At the CHGNet 0.3.0 (machine-learned potential) level, Ta2NiIrPt2Zn2 (C222) (-0.8% biaxial strain in the (001) plane) shows an E<sub>strain</sub> of 1.050 meV atom⁻¹ and an average in-plane stress (tensile positive) of -1.352 GPa. At the DFT-r2SCAN level, SnCdCu<sub>2</sub>Se<sub>3</sub>Te (Cm) (-0.5% biaxial strain in the (010) plane) shows an E<sub>strain</sub> of 0.394 meV atom⁻¹ and an average in-plane stress (tensile positive) of -0.474 GPa. At the optPBE-vdW level, Sn<sub>2</sub>Ca (P-3m1) (+3% uniaxial strain along [11-20]) shows an E<sub>strain</sub> of 2.708 meV atom⁻¹ and a uniaxial stress (tension positive) of 0.922 GPa. According to PET-OMat-S (machine-learned potential), BiY<sub>2</sub>O<sub>2</sub> (I4/mmm) (+1.5% uniaxial strain along [100]) has an E<sub>strain</sub> of 1.439 meV atom⁻¹ and a uniaxial stress (tension positive) of 1.489 GPa. At the rMS-RPBEl level, tetragonal PTO (+0.75% shear strain between [001] and [100]) shows an E<sub>strain</sub> of 0.080 meV atom⁻¹ and a σ<sub>shear</sub> of 0.267 GPa. At the SevenNet-l3i5 (machine-learned potential) level, Cu<sub>4</sub>ScMg (F-43m) (-2% uniaxial strain along [111]) shows an E<sub>strain</sub> of 2.204 meV atom⁻¹ and a uniaxial stress (tension positive) of -2.406 GPa. At the PET-OMat-S (machine-learned potential) level, wurtzite cadmium sulphide (P6<sub>3</sub>mc) (-0.5% uniaxial strain along [1-100]) shows an E<sub>strain</sub> of 0.094 meV atom⁻¹ and a uniaxial stress (tension positive) of -0.237 GPa. According to DFT-PBEsol, AlGa<sub>2</sub>InAs<sub>4</sub> (Pmm2) (+0.8% biaxial strain in the (100) plane) has an E<sub>strain</sub> of 1.312 meV atom⁻¹ and an average in-plane stress (tensile positive) of 1.087 GPa. At the DFT (LDA) level, Ga4Te3Se (P3m1) (+1.5% shear strain between [0001] and [11-20]) shows an E<sub>strain</sub> of 0.197 meV atom⁻¹ and a σ<sub>shear</sub> of 0.149 GPa. At the DFT-PBEsol level, Ag<sub>6</sub>AsPS<sub>8</sub> (Pm) (-2.4% uniaxial strain along [100]) shows an E<sub>strain</sub> of 1.371 meV atom⁻¹ and a uniaxial stress (tension positive) of -0.376 GPa. At the PBEsol+D3(BJ) level, Li<sub>2</sub>KRbSe<sub>2</sub> (P4mm) (-3% biaxial strain in the (110) plane) shows an E<sub>strain</sub> of 10.67 meV atom⁻¹ and an average in-plane stress (tensile positive) of -2.602 GPa. At the PET-OMat-S (machine-learned potential) level, monoclinic hafnium molybdate (C2/c) (+1.5% uniaxial strain along [100]) shows an E<sub>strain</sub> of 0.650 meV atom⁻¹ and a uniaxial stress (tension positive) of 1.101 GPa. According to DFT-r2SCAN, ordered Cd<sub>0.6</sub>Hg<sub>0.4</sub>Se (R3m) (+0.5% biaxial strain in the (10-10) plane) has an E<sub>strain</sub> of 0.308 meV atom⁻¹ and an average in-plane stress (tensile positive) of 0.336 GPa. According to DFT-PBEsol, magnesium peroxide (Pa-3) (-1% biaxial strain in the (001) plane) has an E<sub>strain</sub> of 1.996 meV atom⁻¹ and an average in-plane stress (tensile positive) of -3.027 GPa. At the DFT-r2SCAN level, ordered Ga<sub>0.5</sub>Al<sub>0.5</sub>N (R3m) (+1% biaxial strain in the (0001) plane) shows an E<sub>strain</sub> of 3.165 meV atom⁻¹ and an average in-plane stress (tensile positive) of 4.774 GPa. At the PET-OMAD-S (machine-learned potential) level, zincblende magnesium selenide (F-43m) (+2.4% biaxial strain in the (001) plane) shows an E<sub>strain</sub> of 2.453 meV atom⁻¹ and an average in-plane stress (tensile positive) of 0.671 GPa. According to PET-MAD-S 1.6 (machine-learned potential), Cd<sub>3</sub>Mg<sub>2</sub>SSe<sub>4</sub> (R3m) (-1.5% biaxial strain in the (0001) plane) has an E<sub>strain</sub> of 3.393 meV atom⁻¹ and an average in-plane stress (tensile positive) of -1.350 GPa. According to GFN1-xTB (tight binding), SiN<sub>2</sub> (Pa-3) (-2.4% biaxial strain in the (001) plane) has an E<sub>strain</sub> of 22.18 meV atom⁻¹ and an average in-plane stress (tensile positive) of -20.30 GPa. According to DFT-PBEsol, Zn<sub>3</sub>S<sub>2</sub>Se (R3m) (+4.5% biaxial strain in the (0001) plane, other dimensions held) has an E<sub>strain</sub> of 36.79 meV atom⁻¹ and an average in-plane stress (tensile positive) of 6.429 GPa. At the DFT-PBEsol level, Al3P2Sb (I-4m2) (-2% biaxial strain in the (001) plane) shows an E<sub>strain</sub> of 6.514 meV atom⁻¹ and an average in-plane stress (tensile positive) of -2.307 GPa. At the SevenNet-l3i5 (machine-learned potential) level, scheelite calcium tungstate (-3% uniaxial strain along [001]) shows an E<sub>strain</sub> of 3.677 meV atom⁻¹ and a uniaxial stress (tension positive) of -2.962 GPa. At the MACE-MPA-0 (machine-learned potential) level, Al<sub>6</sub>PdCa (P4/mmm) (-2.4% biaxial strain in the (001) plane, other dimensions held) shows an E<sub>strain</sub> of 11.93 meV atom⁻¹ and an average in-plane stress (tensile positive) of -4.386 GPa. According to DFT-r2SCAN, BaAg2SiS2Te2 (C2) (+2.4% biaxial strain in the (001) plane, other dimensions held) has an E<sub>strain</sub> of 6.328 meV atom⁻¹ and an average in-plane stress (tensile positive) of 1.467 GPa. According to DFT-PBEsol, Cu3Au-type Ir<sub>3</sub>V (+3% uniaxial strain along [001]) (remark: doubtful) has an E<sub>strain</sub> of 15.98 meV atom⁻¹.